First-principles data

Mg<sub>4</sub>Pt<sub>2</sub>Y [P4<sub>2</sub>/mnm], (001) surface plane, 8.9 Å slab
functional: r²SCAN
remark: doubtful
density of states within about 0.2 eV of the Fermi level: 0.487 states/eV per atom

L12 uranium trialuminide
functional: HSEsol
remark: not the ground state
density of states within about 0.2 eV of the Fermi level: 0.395 states/eV per atom
spin polarisation near the Fermi level: 19.74 %
largest spin moment on one atom: 2.318 μB